DFT results

According to r²SCAN, O4Ra3Sr (Cmmm) has an electron band mass of 0.51 m0.